Calculated properties

Yb<sub>2</sub>Eu<sub>2</sub>Bi<sub>2</sub>O (I4/mmm), (1+1) SL | TASK (remark: 4f moments left out) | DOS within ~0.4 eV of E<sub>F</sub> 1.465 states/eV per atom | degree of spin polarisation around E<sub>F</sub> 99.93 % | maximum local spin moment 6.618 μB
CsKBa<sub>2</sub>Sb<sub>2</sub> (P-3m1), (1+1) SL | HSEsol | calculated band gap E<sub>g</sub> 0.8 eV
Mg<sub>2</sub>NiAl (P6<sub>3</sub>/mmc) | HSE06 | average volume per atom 17 Å³ per atom
Ta<sub>2</sub>Nb<sub>5</sub>V<sub>5</sub> (P2/m), (1+1) SL | r²SCAN | mean V–neighbor distance (8 nearest neighbors) 2.754 angstrom | mean Nb–neighbor distance (8 nearest neighbors) 2.762 angstrom